{"compound": "Ag2CoSc3", "space_group": "P4/mmm", "system": "+2.25% biaxial strain in the (001) plane, other dimensions held", "method": "PBEsol+DMFT", "highest long-lived on-site d-electron moment in the paramagnetic (PM) phase [μ_B]": 0.391, "largest instantaneous d-shell magnetic moment [μ_B]": 1.474, "quasiparticle mass renormalization": 1.240}
{"compound": "FeY2O4", "space_group": "I4/mmm", "method": "PBEsol+DMFT", "highest long-lived on-site d-electron moment in the paramagnetic (PM) phase [μ_B]": 3.562, "largest instantaneous d-shell magnetic moment [μ_B]": 3.630}
{"compound": "PdCo", "space_group": "Pm-3m", "system": "on the lattice of CoNi", "method": "PBEsol+DMFT", "highest long-lived on-site d-electron moment in the paramagnetic (PM) phase [μ_B]": 1.401, "largest instantaneous d-shell magnetic moment [μ_B]": 1.785, "quasiparticle mass renormalization": 4.406}
{"compound": "NiMgO2", "space_group": "Pmmm", "method": "PBEsol+DMFT", "highest long-lived on-site d-electron moment in the paramagnetic (PM) phase [μ_B]": 1.878, "largest instantaneous d-shell magnetic moment [μ_B]": 1.908}
{"compound": "CaRuFeP2", "space_group": "I-4m2", "system": "on the lattice of SrRuFeP2", "method": "PBEsol+DMFT", "highest long-lived on-site d-electron moment in the paramagnetic (PM) phase [μ_B]": 0.276, "largest instantaneous d-shell magnetic moment [μ_B]": 1.736, "quasiparticle mass renormalization": 1.295}
{"compound": "NiPt2Lu", "space_group": "P4/mmm", "method": "PBEsol+DMFT", "highest long-lived on-site d-electron moment in the paramagnetic (PM) phase [μ_B]": 0.358, "largest instantaneous d-shell magnetic moment [μ_B]": 1.024, "quasiparticle mass renormalization": 1.884}
{"compound": "SrCuO2", "space_group": "Cmcm", "system": "+2.25% shear strain between [001] and [100]", "method": "PBEsol+DMFT", "highest long-lived on-site d-electron moment in the paramagnetic (PM) phase [μ_B]": 0.797, "largest instantaneous d-shell magnetic moment [μ_B]": 0.923}
{"compound": "ZrVCrN3", "space_group": "P3m1", "system": "+1.5% biaxial strain in the (0001) plane", "method": "PBEsol+DMFT", "highest long-lived on-site d-electron moment in the paramagnetic (PM) phase [μ_B]": 2.448, "largest instantaneous d-shell magnetic moment [μ_B]": 2.779}
{"compound": "Ni7Ge", "space_group": "P-6m2", "system": "+2.4% biaxial strain in the (0001) plane", "method": "PBEsol+DMFT", "highest long-lived on-site d-electron moment in the paramagnetic (PM) phase [μ_B]": 0.338, "largest instantaneous d-shell magnetic moment [μ_B]": 1.042, "quasiparticle mass renormalization": 2.030}
{"compound": "NiFe2B", "space_group": "I-4", "method": "PBEsol+DMFT", "highest long-lived on-site d-electron moment in the paramagnetic (PM) phase [μ_B]": 1.611, "largest instantaneous d-shell magnetic moment [μ_B]": 2.284, "quasiparticle mass renormalization": 2.917}
{"compound": "Ag3NbSe2Te2", "space_group": "Fmm2", "method": "PBEsol+DMFT", "highest long-lived on-site d-electron moment in the paramagnetic (PM) phase [μ_B]": 0.000, "largest instantaneous d-shell magnetic moment [μ_B]": 1.701}
{"compound": "MnB4", "space_group": "Immm", "system": "+1% biaxial strain in the (001) plane", "method": "PBEsol+DMFT", "highest long-lived on-site d-electron moment in the paramagnetic (PM) phase [μ_B]": 0.450, "largest instantaneous d-shell magnetic moment [μ_B]": 1.804, "quasiparticle mass renormalization": 1.958}
{"compound": "Co4FePtNi12", "space_group": "P-1", "method": "PBEsol+DMFT", "highest long-lived on-site d-electron moment in the paramagnetic (PM) phase [μ_B]": 2.431, "largest instantaneous d-shell magnetic moment [μ_B]": 2.700}
{"compound": "PtRhMo2", "space_group": "Cmmm", "method": "PBEsol+DMFT", "highest long-lived on-site d-electron moment in the paramagnetic (PM) phase [μ_B]": 0.133, "largest instantaneous d-shell magnetic moment [μ_B]": 1.774, "quasiparticle mass renormalization": 1.128}
{"compound": "MnSc2GeO6", "space_group": "R3", "method": "PBEsol+DMFT", "highest long-lived on-site d-electron moment in the paramagnetic (PM) phase [μ_B]": 4.813, "largest instantaneous d-shell magnetic moment [μ_B]": 4.832}
{"compound": "PtPdSe3S", "space_group": "P1", "method": "PBEsol+DMFT", "highest long-lived on-site d-electron moment in the paramagnetic (PM) phase [μ_B]": 0.011, "largest instantaneous d-shell magnetic moment [μ_B]": 0.988}
{"compound": "Tl2VF4", "space_group": "I4/mmm", "system": "-3% biaxial strain in the (110) plane, other dimensions held", "method": "PBEsol+DMFT", "highest long-lived on-site d-electron moment in the paramagnetic (PM) phase [μ_B]": 2.956, "largest instantaneous d-shell magnetic moment [μ_B]": 2.998}
{"compound": "AlB2-type NbB2", "space_group": "P6/mmm", "method": "PBEsol+DMFT", "highest long-lived on-site d-electron moment in the paramagnetic (PM) phase [μ_B]": 0.000, "largest instantaneous d-shell magnetic moment [μ_B]": 1.678, "quasiparticle mass renormalization": 1.062}
{"compound": "CoTa", "space_group": "Pnma", "method": "PBEsol+DMFT", "highest long-lived on-site d-electron moment in the paramagnetic (PM) phase [μ_B]": 0.101, "largest instantaneous d-shell magnetic moment [μ_B]": 1.439, "quasiparticle mass renormalization": 1.151}
{"compound": "CoFe3Si4", "space_group": "R3", "system": "+3.6% biaxial strain in the (0001) plane", "method": "PBEsol+DMFT", "highest long-lived on-site d-electron moment in the paramagnetic (PM) phase [μ_B]": 0.496, "largest instantaneous d-shell magnetic moment [μ_B]": 1.688, "quasiparticle mass renormalization": 1.659}
{"compound": "NiCo3Ru", "space_group": "Imm2", "method": "PBEsol+DMFT", "highest long-lived on-site d-electron moment in the paramagnetic (PM) phase [μ_B]": 0.803, "largest instantaneous d-shell magnetic moment [μ_B]": 1.621, "quasiparticle mass renormalization": 1.940}
{"compound": "ZrCoCu4", "space_group": "F-43m", "method": "PBEsol+DMFT", "highest long-lived on-site d-electron moment in the paramagnetic (PM) phase [μ_B]": 0.741, "largest instantaneous d-shell magnetic moment [μ_B]": 1.561, "quasiparticle mass renormalization": 1.579}
{"compound": "Bi2GaMgPd8Mn4", "space_group": "C2/m", "method": "PBEsol+DMFT", "highest long-lived on-site d-electron moment in the paramagnetic (PM) phase [μ_B]": 3.954, "largest instantaneous d-shell magnetic moment [μ_B]": 4.032}
{"compound": "InCu4Co", "space_group": "F-43m", "method": "PBEsol+DMFT", "highest long-lived on-site d-electron moment in the paramagnetic (PM) phase [μ_B]": 1.300, "largest instantaneous d-shell magnetic moment [μ_B]": 1.733, "quasiparticle mass renormalization": 3.744}